First-principles data

PdAgO2 (P2/m)
functional: PBEsol
bulk modulus: 137 GPa

SrN6 (Fddd), (010) slab, 11.5 Å thick film
functional: r2SCAN
surface energy: 0.4 J/m²

LaCoRhPt3 (Imma)
functional: HSE06
remark: not the ground state
computed band gap: 0.0 eV

RbUO3 (Pm-3m), substitutional potassium on the rubidium site, site fraction 1/8
functional: Hartree-Fock
net spin moment of the cell: 8 μB
largest spin moment on one atom: 0.906 μB

BaPt2InSn (P-1), neutral tin-on-indium antisite defect, supercell size: 30 atoms
functional: HSE06
density of states within about 0.4 eV of the Fermi level: 0.444 states/eV per atom

Mg5SSe4 (I-4)
functional: PBEsol
formation energy: -1.3 eV per atom

Ba3ScTa2O9 (P-3m1), neutral tantalum vacancy, supercell size: 30 atoms
functional: r2SCAN
mean outward shift of the defect site's first shell of neighbours: 0.187 Å
largest shift of a host atom: 0.241 Å

In3N2P (P1), substitutional germanium on the nitrogen site (site 3 of 4), site fraction 1/8
functional: PBEsol
remark: doubtful
net spin moment of the cell: 0.197 μB
largest spin moment on one atom: 0.077 μB

Ta3Nb3Pt2 (R32), (10-10) slab, 8.4 Å thick film
functional: r2SCAN
mean distance to the nearest neighbour: 2.652 Å
distance between the film's outermost nuclei: 7.049 Å
shortest distance between two atoms: 2.584 Å

Ti5CN4 (I4/mmm), (110) surface, 8.4 Å film
functional: rMS-RPBEl
density of states within about 0.2 eV of the Fermi level: 0.391 states/eV per atom

HfTiTe4 (Imma)
functional: PBEsol
density of states within about 0.4 eV of the Fermi level: 0.431 states/eV per atom

Ni6Ge2Si (P-62m), (10-10) slab, 5.6 Å thick film
functional: PBEsol
work function: 4.9 eV

Li2InGaS4 (I-4), substitutional germanium on the indium site, site fraction 1/4
functional: LDA
computed widest gap near the Fermi level: 1.611 eV
computed gap between filled and empty levels: 0.000 eV

B5As3Sb2 (C2)
functional: HSE06
computed widest gap near the Fermi level: 1.598 eV
computed gap between filled and empty levels: 1.598 eV

MgBe2Se3 (Cc), (010) slab, 5.8 Å thick film
functional: revTPSS
ionization potential: 5.7 eV

Ga2Sn2Bi (I4/mmm), neutral bismuth vacancy, 25-atom supercell, elemental reference states
functional: MACE-MPA-0 (machine-learned potential)
formation energy: 0.3 eV

4H-silver (P63/mmc)
functional: PBEsol
density of states within about 0.4 eV of the Fermi level: 0.282 states/eV per atom

Ca3PdIn3Ge2 (P-62m), (10-10) slab, 6.3 Å thick film
functional: PBEsol
surface energy: 1.0 J/m²

RaSr2S3 (P-3m1), neutral S vacancy (next to 6 Sr), 24-atom cell, from the pure elements
functional: HSE06
remark: doubtful: it includes the strain energy of another functional's geometry
formation energy: 5.0 eV

rubidium tellurate (I4/mmm), neutral oxygen vacancy (next to 1 Te), 35-atom supercell, elemental reference states
functional: PBEsol
formation energy: 1.2 eV

HgZnSTe (P2), Sb substituting for Te (next to 1 Hg and 3 Zn), 1 in 6
functional: r2SCAN+D3(BJ)
substitution energy: 1.4 eV

KNaGe2As2 (P3m1), (11-20) slab, 7.6 Å thick film
functional: PBEsol+D3(BJ)
electron affinity: 2.6 eV

barium pentatitanate (P21/c), neutral barium vacancy, supercell size: 68 atoms
functional: r2SCAN
largest spin moment on one atom: 0.743 μB

Mg2Sc6N (Fm-3m)
functional: HSE06
computed band gap: 0.0 eV

Na2TlAs (P21/m)
functional: HISS+SOC
computed widest gap near the Fermi level: 0.694 eV
computed gap between filled and empty levels: 0.694 eV

SrAg2S2 (P-3m1), (0001) slab, 20.7 Å thick film
functional: HISS+SOC
computed band gap: 2.2 eV

Ti4RuCoCu2 (P4mm), (110) surface, 6.5 Å film
functional: r2SCAN
remark: doubtful
work function: 4.4 eV

SrZn5 (P6/mmm), substitutional palladium on the zinc site (6-fold site), site fraction 1/30
functional: HSE06
density of states within about 0.4 eV of the Fermi level: 0.346 states/eV per atom

Li2ThAs2 (P-3m1), substitutional selenium on the arsenic site, site fraction 1/18
functional: SOGGA11
remark: doubtful: it includes the strain energy of another functional's geometry
substitution energy: -0.5 eV

IrCo2Ni (P-6m2), (11-20) slab, 7.8 Å thick film
functional: HSE03
remark: doubtful: it includes the strain energy of another functional's geometry
surface energy: 2.0 J/m²

Ni2AuSn4 (R-3m), substitutional magnesium on the gold site, site fraction 1/4
functional: r2SCAN+SOC
density of states within about 0.4 eV of the Fermi level: 0.355 states/eV per atom

K4ThO4 (C2/m)
functional: HSE06
lattice constant a: 12.87 Å
lattice constant b: 3.751 Å
lattice constant c: 9.177 Å
density: 3.964 g/cm³
mean distance to the nearest neighbour: 2.460 Å
β of the conventional cell: 121.2 °